Computed values

## ZrTiNbN3 in No. 15, Nb_Zr⁰ center, 36-atom supercell
r²SCAN results
density of states within about 0.4 eV of the Fermi energy: 0.396 states/eV per atom

## BaPdP in No. 187, V_Pd⁰ center, 24-atom supercell
HSE results
remark: doubtful
density of states within about 0.4 eV of the Fermi energy: 0.417 states/eV per atom

## TiCr2 in Fd-3m, Si substituting for Cr, 1 in 16
MN15-L results
density of states within about 0.4 eV of the Fermi energy: 0.763 states/eV per atom

## AuSb2F12 in No. 2, V_F⁰ center (site 2 of 6), 30-atom supercell
LDA results
remark: doubtful: a label or description may not fit the structure that was computed
density of states within about 0.4 eV of the Fermi energy: 0.216 states/eV per atom

## Ge5Si5C2 in P1, Ga substituting for Si (site 5 of 5), 1 in 10
vdW-DF2 results
density of states within about 0.4 eV of the Fermi energy: 0.127 states/eV per atom

## Y3Ru2Al9 in Immm, neutral Al-on-Y antisite (17-fold site), 28-atom cell
BLYP results
remark: doubtful: the average over energy may be far from the value at the Fermi level itself, and can even change the other way
density of states within about 0.4 eV of the Fermi energy: 0.405 states/eV per atom

## MgMo2Si2 in No. 127, Ti_Mo center, 1 of 12 replaced
HLE17 results
density of states within about 0.4 eV of the Fermi energy: 0.321 states/eV per atom

## MgZrPdCu in No. 216, V_Zr⁰ center, 32-atom supercell
r²SCAN results
density of states within about 0.4 eV of the Fermi energy: 0.610 states/eV per atom

## Ti2Al in P-62m
HSEsol results
density of states within about 0.4 eV of the Fermi energy: 0.443 states/eV per atom

## V4AuSiC2 in No. 187
r²SCAN results
density of states within about 0.4 eV of the Fermi energy: 0.674 states/eV per atom

## ScCu4Al in No. 216, Ga_Al center, 1 of 4 replaced
r²SCAN+D3(BJ)-ATM results
density of states within about 0.4 eV of the Fermi energy: 0.236 states/eV per atom

## Mo2ReS5Te in No. 8, Sb_Te center, 1 of 4 replaced
MS-PBEl results
density of states within about 0.4 eV of the Fermi energy: 0.268 states/eV per atom

## Mg6Ga5N in No. 167, Si_Ga center (10-fold site), 1 of 10 replaced
HSE results
density of states within about 0.4 eV of the Fermi energy: 0.249 states/eV per atom

## Fe5Ag3PtNi in No. 25
r²SCAN results
density of states within about 0.4 eV of the Fermi energy: 0.610 states/eV per atom
spin polarisation in the vicinity of the Fermi level: -57.29 %
maximum atom-resolved spin moment: 3.094 Bohr magnetons

## NbMo3Se6Te2 in No. 156, V_Mo⁰ center (site 2 of 3), 36-atom supercell
r²SCAN results
density of states within about 0.4 eV of the Fermi energy: 0.431 states/eV per atom

## La3Co2Ni4 in No. 12, Ba_La center (site 2 of 2), 1 of 9 replaced
r²SCAN+rVV10+SOC results
density of states within about 0.4 eV of the Fermi energy: 0.795 states/eV per atom

## Cr in Pm-3n, Pb substituting for Cr (14-fold site), 1 in 32
r²SCAN results
density of states within about 0.4 eV of the Fermi energy: 0.781 states/eV per atom

## Ba2AgO3 in No. 71, C_O center (next to 2 Ag), 1 of 15 replaced
HSE results
remark: doubtful: the cell isn't fully relaxed
density of states within about 0.4 eV of the Fermi energy: 0.121 states/eV per atom

## VNiP in No. 189, O_P center (3-fold site), 1 of 9 replaced
HSE results
density of states within about 0.4 eV of the Fermi energy: 0.496 states/eV per atom

## Ca4PtBiO in No. 107, Ca_Bi⁰ center, 35-atom supercell
r²SCAN+D3(BJ) results
density of states within about 0.4 eV of the Fermi energy: 0.399 states/eV per atom

## TiTa2Si2Ge4 in No. 5
r²SCAN results
density of states within about 0.4 eV of the Fermi energy: 0.272 states/eV per atom
ΔH_mix relative to TiTa2Ge6 (C222) and TiTa2Si6 (C222): 16.91 meV/atom

## V6AlSn in No. 200, In_Al center, 1 of 4 replaced
optB86b-vdW results
density of states within about 0.4 eV of the Fermi energy: 1.391 states/eV per atom

## Mn2CoGa in No. 216
r²SCAN+rVV10 results
density of states within about 0.4 eV of the Fermi energy: 0.421 states/eV per atom
spin polarisation in the vicinity of the Fermi level: 5.20 %
maximum atom-resolved spin moment: 3.579 Bohr magnetons

## RhAl3 in No. 194
HSE results
density of states within about 0.4 eV of the Fermi energy: 0.167 states/eV per atom

## L12 TiRh3, Bi_Ti center, 25% Bi doping
HSE results
density of states within about 0.4 eV of the Fermi energy: 0.474 states/eV per atom

## YPt6Ga in P4/mmm, Li substituting for Ga, 1 in 4
HISS results
density of states within about 0.4 eV of the Fermi energy: 0.511 states/eV per atom

## Au4Ag3Bi in No. 51
r²SCAN results
remark: doubtful
density of states within about 0.4 eV of the Fermi energy: 0.264 states/eV per atom

## VRuCoSi3 in No. 160
OFR2 results
density of states within about 0.4 eV of the Fermi energy: 0.589 states/eV per atom

## TaCrGa in No. 12, Mn_Cr center, 1 of 12 replaced
GGA-PBEsol results
density of states within about 0.4 eV of the Fermi energy: 0.770 states/eV per atom

## trilayer nickelate La4Ni3O8, Ge_Ni center (site 1 of 2), 1 of 6 replaced
r²SCAN results
density of states within about 0.4 eV of the Fermi energy: 0.122 states/eV per atom
total magnetic moment per cell: 3.502 Bohr magnetons
maximum atom-resolved spin moment: 1.028 Bohr magnetons

## Zr2CuGe4 in Cmcm, Al substituting for Ge (site 2 of 4), 12.5% Al
r²SCAN+D3(BJ)+SOC results
density of states within about 0.4 eV of the Fermi energy: 0.318 states/eV per atom

## HfIr2Zn in No. 225, V_Ir⁰ center, 32-atom supercell
mBEEF results
density of states within about 0.4 eV of the Fermi energy: 0.254 states/eV per atom